Computed values

We ran r2SCAN+rVV10 on the (100) Er2MgTe4 surface [Fd-3m, no. 227] and found that its surface energy per unit area is 0.6 J/m^2.
We ran r²SCAN on Ta48S24Cl [P-1] (no spin) and found that its atomic volume is 18 Å³/atom.